DFT results

*CHC(O)CCHCO → *CHC(O)CCHC + *O over Ir(100) was studied in optB88-vdW//rev-vdW-DF2 (remark: not checked against measurements), where its reaction energy E_rxn, non-interacting separate adsorbates equals 0.07 eV.
*CHCHCCH(O)CH2CH2CCH → *CHCHCCH(O)CH2CH2CC + *H over Rh(100) was studied in rev-vdW-DF2 (remark: not checked against measurements), where its reaction energy E_rxn, non-interacting separate adsorbates equals -0.03 eV.
The etch step Cl2(g) → 2 Cl (near the surface, with no covalent bond to it), with none of the surface's bonds parted (the first reaction of Cl2 near the C-C dimer bond of (*C)2(*CH)CH) on diamond(100)-(2×1), with one H on each dimer atom (1.01 nm² cell) was studied in rev-vdW-DF2//r²SCAN+rVV10 (remark: not checked against measurements; its electronic state is in doubt), where its reaction energy relative to the separated reactants equals 1.07 eV.
*SiI2N(CH3)2 → *SiIN(CH3)2 + *I on the Si/Ti-terminated Ti5Si3(0001) facet was studied in RPBE//rev-vdW-DF2 (remark: not checked against measurements; the program warned about an electronic state), where its reaction energy E_rxn, non-interacting separate adsorbates equals -1.23 eV.
Within r²SCAN+rVV10, the etch step (*Ge)(*GeH)2Ge• + Cl2(g) → (*Ge)(*GeH)2GeCl + Cl(g) (the dangling bond taking Cl from Cl2) on Ge(110) surface with each topmost Ge atom bonded to one H atom (1.36 nm² cell) (remark: not checked against measurements; other bonds change too; without the halogen atom's spin-orbit coupling) is found to have an E(separated products) − E(separated reactants) of -1.24 eV and a ΔE_rxn from isolated reactants to adsorbed products (before desorption) of -2.79 eV.
the reaction O2* → 2 O* on Ru(0001) precovered with 1.3 hfac per nm² (1.59 nm² cell, hfac: hexafluoroacetylacetonate) was studied in optB88-vdW//rev-vdW-DF2 (remark: not checked against measurements; an adsorbed state may be short-lived; it may split as it lands), where its reaction energy E_rxn, non-interacting separate adsorbates equals -4.02 eV.
Within r²SCAN+rVV10, the etch step (*N)(*O)2Si(NH2) + HF(g) + NH3(g) → (*O)2SiF(NH2) + *NH + NH3(g) (HF breaking the Si-N back bond, with NH3 as the proton's relay) on amorphous Si2N2O with 1.7 NH2, 3.4 OH and 3.4 NH per nm² (at the Si that starts bonded to O at 1.63, O at 1.64, N at 1.71 and N at 1.72 Å, whose 1.72 Å bond breaks, 1.18 nm² cell) (remark: not checked against measurements; its edge-sharing tetrahedra may be unusually reactive; one patch of a glass that a learned potential made; one site of one small amorphous model; the surface is metastable, as it has a lower form) is found to have an E(separated products) − E(separated reactants) of -0.59 eV, a ΔE_rxn from isolated reactants to adsorbed products (before desorption) of -1.33 eV and a desorption energy E_des of the volatile product of 0.73 eV.
The reaction Si-O + H2S → Si-SH + H-O of one molecule with one Si-O bond in HfSiO4 (amorphous) (at one 1.65 Å bond picked as typical, with the attacked Si bonded to 4 O, and the leaving O to 1 Si and 2 Hf at angles of 95° and 127° to the bond) was studied in r²SCAN+rVV10 (remark: this method missed its lab check on reaction energies; a learned potential made the glass; other bonds change too; the search is unsure in glasses with a metal; the molecule splits at another bond first), where its ΔE_rxn (vs. free molecule + empty glass, negative = favourable) equals 1.75 eV.